We ran detailed balance with unit sticking on r²SCAN+rVV10//rev-vdW-DF2 on CH3CCCCH adsorbed on Mo(110) (remark: the same calculation in rev-vdW-DF2 missed its lab check on binding energies) and found that its log10 of the thermal desorption rate constant k_des in s⁻¹ at 200 °C is -46.4, its log10 of the thermal desorption rate constant k_des in s⁻¹ at 300 °C is -35.0 and its log10 of the thermal desorption rate constant k_des in s⁻¹ at 400 °C is -27.0.